r2SCAN+U+rVV10 gives triclinic CuPuH2Cl8 (P-1) an atomic volume of 23.2 Å^3/atom.